First-principles data

Task: estimate the HSE06 (partly with r2SCAN force constants) + T-matrix and Boltzmann transport result for Y incorporated on the Ga sublattice in β-Ga2O3 (Ga(oct) site, charge state 0, [defect] = 1 × 10²⁰ cm⁻³) (remark: the same calculation in r2SCAN missed its lab check).
Answer: mean phonon-defect scattering rate from the mass change alone (1.5 THz) 0.035 ns⁻¹, mean phonon-defect scattering rate from the mass change alone (2 THz) 0.14 ns⁻¹, mean phonon-defect scattering rate from the mass change alone (3 THz) 1.0 ns⁻¹, mean phonon-defect scattering rate from the mass change alone (4 THz) 6.9 ns⁻¹ and mean phonon-defect scattering rate from the mass change alone (6 THz) 4.8 ns⁻¹

Q: What does r2SCAN + T-matrix and Boltzmann transport give for Sn incorporated on the Al sublattice in zinc blende AlP (q = +1, n_def = 1 × 10²⁰ cm⁻³, no scattering by free carriers) (remark: this method missed its lab check on dopants that give free carriers)?
A: The mean phonon-defect scattering rate from the mass change alone (1 THz) is 0.48 ns⁻¹, the mean phonon-defect scattering rate from the mass change alone (1.5 THz) is 3.7 ns⁻¹, the mean phonon-defect scattering rate from the mass change alone (2 THz) is 25 ns⁻¹, the mean phonon-defect scattering rate from the mass change alone (3 THz) is 220 ns⁻¹, the mean phonon-defect scattering rate from the mass change alone (4 THz) is 74 ns⁻¹ and the mean phonon-defect scattering rate from the mass change alone (6 THz) is 57 ns⁻¹.

Task: estimate the HSE06 (partly with r2SCAN force constants) + T-matrix and Boltzmann transport result for Cr incorporated on the B sublattice in cubic BN (space group #216) (charge state +1, 2 unpaired electrons, free-carrier scattering neglected, defect concentration 1 × 10²⁰ cm⁻³) (remark: the same calculation in r2SCAN missed its lab check on dopants that give free carriers; leaves out scattering by the defect's spin or reorientation; from a small supercell, whose images affect the defect strongly).
Answer: mean phonon-defect scattering rate from the mass change alone (3 THz) 0.27 ns⁻¹, mean phonon-defect scattering rate from the mass change alone (4 THz) 0.99 ns⁻¹, mean phonon-defect scattering rate from the mass change alone (6 THz) 8.4 ns⁻¹, mean phonon-defect scattering rate from the mass change alone (8 THz) 68 ns⁻¹, mean phonon-defect scattering rate from the mass change alone (12 THz) 190 ns⁻¹ and mean phonon-defect scattering rate from the mass change alone (16 THz) 73 ns⁻¹

Q: What does HSE06 (partly with r2SCAN force constants) + T-matrix and Boltzmann transport give for Sn incorporated on the In sublattice in InN (q = +1, n_def = 1 × 10²⁰ cm⁻³, no scattering by free carriers) (remark: the same calculation in r2SCAN missed its lab check on dopants that give free carriers)?
A: The mean phonon-defect scattering rate from the mass change alone (0.5 THz) is 2.1e-05 ns⁻¹, the mean phonon-defect scattering rate from the mass change alone (1 THz) is 0.00035 ns⁻¹, the mean phonon-defect scattering rate from the mass change alone (1.5 THz) is 0.0020 ns⁻¹, the mean phonon-defect scattering rate from the mass change alone (2 THz) is 0.0078 ns⁻¹, the mean phonon-defect scattering rate from the mass change alone (3 THz) is 0.11 ns⁻¹ and the mean phonon-defect scattering rate from the mass change alone (4 THz) is 0.13 ns⁻¹.

Q: What does HSE06 (partly with r2SCAN force constants) + T-matrix and Boltzmann transport give for Te incorporated on the Sb sublattice in AlSb (q = +1, n_def = 1 × 10²⁰ cm⁻³, no scattering by free carriers) (remark: the same calculation in r2SCAN missed its lab check on dopants that give free carriers)?
A: The mean phonon-defect scattering rate from the mass change alone (0.5 THz) is 0.00015 ns⁻¹, the mean phonon-defect scattering rate from the mass change alone (1 THz) is 0.0030 ns⁻¹, the mean phonon-defect scattering rate from the mass change alone (1.5 THz) is 0.031 ns⁻¹, the mean phonon-defect scattering rate from the mass change alone (2 THz) is 0.19 ns⁻¹ and the mean phonon-defect scattering rate from the mass change alone (3 THz) is 0.26 ns⁻¹.

Q: What does HSE06 (partly with r2SCAN force constants) + T-matrix and Boltzmann transport give for In incorporated on the Mg sublattice in MgO (q = +1, n_def = 1 × 10²⁰ cm⁻³, no scattering by free carriers) (remark: the same calculation in r2SCAN missed its lab check on dopants that give free carriers)?
A: The mean phonon-defect scattering rate from the mass change alone (2 THz) is 2.0 ns⁻¹, the mean phonon-defect scattering rate from the mass change alone (3 THz) is 25 ns⁻¹, the mean phonon-defect scattering rate from the mass change alone (4 THz) is 330 ns⁻¹, the mean phonon-defect scattering rate from the mass change alone (6 THz) is 73 ns⁻¹, the mean phonon-defect scattering rate from the mass change alone (8 THz) is 29 ns⁻¹ and the mean phonon-defect scattering rate from the mass change alone (12 THz) is 21 ns⁻¹.

Task: estimate the HSE06 (partly with r2SCAN force constants) + T-matrix and Boltzmann transport result for a substitutional Br dopant in Ge (q = +1, n_def = 1 × 10²⁰ cm⁻³, no scattering by free carriers) (remark: the same calculation in r2SCAN missed its lab check on dopants that give free carriers; rough, as its electronic state depends on the k-points; rough, as an atom is too loosely held to be harmonic).
Answer: mean phonon-defect scattering rate from the mass change alone (0.5 THz) 0.00011 ns⁻¹, mean phonon-defect scattering rate from the mass change alone (1 THz) 0.0019 ns⁻¹, mean phonon-defect scattering rate from the mass change alone (1.5 THz) 0.014 ns⁻¹, mean phonon-defect scattering rate from the mass change alone (2 THz) 0.12 ns⁻¹, mean phonon-defect scattering rate from the mass change alone (3 THz) 0.33 ns⁻¹ and mean phonon-defect scattering rate from the mass change alone (4 THz) 0.17 ns⁻¹

Task: estimate the PBEsol (partly with r2SCAN force constants) + T-matrix and Boltzmann transport result for La incorporated on the Al sublattice in AlAs (charge state 0, 1×10²⁰ defects per cm³) (remark: the same calculation in r2SCAN missed its lab check; from a small supercell, whose images affect the defect strongly).
Answer: mean phonon-defect scattering rate from the mass change alone (0.5 THz) 0.048 ns⁻¹, mean phonon-defect scattering rate from the mass change alone (1 THz) 1.2 ns⁻¹, mean phonon-defect scattering rate from the mass change alone (1.5 THz) 18 ns⁻¹, mean phonon-defect scattering rate from the mass change alone (2 THz) 110 ns⁻¹, mean phonon-defect scattering rate from the mass change alone (3 THz) 30 ns⁻¹ and mean phonon-defect scattering rate from the mass change alone (4 THz) 27 ns⁻¹

Task: estimate the r2SCAN + T-matrix and Boltzmann transport result for Pt incorporated on the C sublattice in β-SiC (defect charge +1, spin moment 1 μB, 1×10²⁰ defects per cm³, phonon-electron scattering not included) (remark: this method missed its lab check on dopants that give free carriers; leaves out scattering by the defect's spin or reorientation).
Answer: mean phonon-defect scattering rate from the mass change alone (2 THz) 4.7 ns⁻¹, mean phonon-defect scattering rate from the mass change alone (3 THz) 65 ns⁻¹, mean phonon-defect scattering rate from the mass change alone (4 THz) 860 ns⁻¹, mean phonon-defect scattering rate from the mass change alone (6 THz) 130 ns⁻¹, mean phonon-defect scattering rate from the mass change alone (8 THz) 65 ns⁻¹ and mean phonon-defect scattering rate from the mass change alone (12 THz) 79 ns⁻¹

Task: estimate the HSE06 (partly with r2SCAN force constants) + T-matrix and Boltzmann transport result for I on As's site in zinc-blende GaAs (space group F-43m) (charge +2, no free-carrier scattering, 1e20 defects/cm³) (remark: the same calculation in r2SCAN missed its lab check on dopants that give free carriers).
Answer: mean phonon-defect scattering rate from the mass change alone (0.5 THz) 0.0059 ns⁻¹, mean phonon-defect scattering rate from the mass change alone (1 THz) 0.12 ns⁻¹, mean phonon-defect scattering rate from the mass change alone (1.5 THz) 1.1 ns⁻¹, mean phonon-defect scattering rate from the mass change alone (2 THz) 9.5 ns⁻¹, mean phonon-defect scattering rate from the mass change alone (3 THz) 6.4 ns⁻¹ and mean phonon-defect scattering rate from the mass change alone (4 THz) 3.0 ns⁻¹

Task: estimate the r2SCAN + T-matrix and Boltzmann transport result for vanadium incorporated on the Si sublattice in zinc blende Ge0.5Si0.5 (ordered model, q = -1, spin moment 2 μB, without phonon-carrier scattering, n_def = 1×10²⁰ cm⁻³) (remark: this method missed its lab check on dopants that give free carriers; leaves out scattering by the defect's spin or reorientation; the real, disordered material conducts heat much less well).
Answer: mean phonon-defect scattering rate from the mass change alone (0.5 THz) 0.00097 ns⁻¹, mean phonon-defect scattering rate from the mass change alone (1 THz) 0.017 ns⁻¹, mean phonon-defect scattering rate from the mass change alone (1.5 THz) 0.10 ns⁻¹, mean phonon-defect scattering rate from the mass change alone (2 THz) 0.48 ns⁻¹, mean phonon-defect scattering rate from the mass change alone (3 THz) 5.8 ns⁻¹ and mean phonon-defect scattering rate from the mass change alone (4 THz) 3.9 ns⁻¹

Q: What does PBEsol (partly with r2SCAN force constants) + T-matrix and Boltzmann transport give for Ti incorporated on the Zn sublattice in ZnO (q = +2, n_def = 1 × 10²⁰ cm⁻³, no scattering by free carriers) (remark: the same calculation in r2SCAN missed its lab check on dopants that give free carriers; the longest shear waves are probably too slow)?
A: The mean phonon-defect scattering rate from the mass change alone (0.5 THz) is 0.00090 ns⁻¹ and the mean phonon-defect scattering rate from the mass change alone (1 THz) is 0.014 ns⁻¹.

Task: estimate the r2SCAN + T-matrix and Boltzmann transport result for Au incorporated on the In sublattice in bixbyite In2O3 (space group #206) (In site with S6 symmetry, charge state +2, free-carrier scattering neglected, defect concentration 1 × 10²⁰ cm⁻³) (remark: this method missed its lab check on dopants that give free carriers).
Answer: mean phonon-defect scattering rate from the mass change alone (0.5 THz) 0.0083 ns⁻¹, mean phonon-defect scattering rate from the mass change alone (1 THz) 0.15 ns⁻¹, mean phonon-defect scattering rate from the mass change alone (1.5 THz) 1.0 ns⁻¹, mean phonon-defect scattering rate from the mass change alone (2 THz) 5.7 ns⁻¹, mean phonon-defect scattering rate from the mass change alone (3 THz) 35 ns⁻¹ and mean phonon-defect scattering rate from the mass change alone (4 THz) 28 ns⁻¹

Task: estimate the HSE06 (partly with r2SCAN force constants) + T-matrix and Boltzmann transport result for Cd on Ga's site in wurtzite GaN (space group P63mc) (charge -1, no free-carrier scattering, 1e20 defects/cm³) (remark: the same calculation in r2SCAN missed its lab check on dopants that give free carriers).
Answer: mean phonon-defect scattering rate from the mass change alone (1 THz) 0.017 ns⁻¹, mean phonon-defect scattering rate from the mass change alone (1.5 THz) 0.096 ns⁻¹, mean phonon-defect scattering rate from the mass change alone (2 THz) 0.35 ns⁻¹, mean phonon-defect scattering rate from the mass change alone (3 THz) 3.1 ns⁻¹, mean phonon-defect scattering rate from the mass change alone (4 THz) 26 ns⁻¹ and mean phonon-defect scattering rate from the mass change alone (6 THz) 19 ns⁻¹

Task: estimate the PBEsol (partly with r2SCAN force constants) + T-matrix and Boltzmann transport result for Ga incorporated on the Sn sublattice in rutile SnO2 (q = -1, n_def = 1 × 10²⁰ cm⁻³, no scattering by free carriers) (remark: the same calculation in r2SCAN missed its lab check on dopants that give free carriers).
Answer: mean phonon-defect scattering rate from the mass change alone (1.5 THz) 0.16 ns⁻¹, mean phonon-defect scattering rate from the mass change alone (2 THz) 0.58 ns⁻¹, mean phonon-defect scattering rate from the mass change alone (3 THz) 5.0 ns⁻¹, mean phonon-defect scattering rate from the mass change alone (4 THz) 20 ns⁻¹, mean phonon-defect scattering rate from the mass change alone (6 THz) 20 ns⁻¹ and mean phonon-defect scattering rate from the mass change alone (8 THz) 34 ns⁻¹

Task: estimate the r2SCAN + T-matrix and Boltzmann transport result for Mn incorporated on the Al sublattice in alpha-Al2O3 (space group #167) (charge state +1, 3 unpaired electrons, free-carrier scattering neglected, defect concentration 1 × 10²⁰ cm⁻³) (remark: this method missed its lab check on dopants that give free carriers; leaves out scattering by the defect's spin or reorientation).
Answer: mean phonon-defect scattering rate from the mass change alone (2 THz) 0.083 ns⁻¹, mean phonon-defect scattering rate from the mass change alone (3 THz) 0.51 ns⁻¹, mean phonon-defect scattering rate from the mass change alone (4 THz) 2.2 ns⁻¹, mean phonon-defect scattering rate from the mass change alone (6 THz) 36 ns⁻¹, mean phonon-defect scattering rate from the mass change alone (8 THz) 71 ns⁻¹ and mean phonon-defect scattering rate from the mass change alone (12 THz) 33 ns⁻¹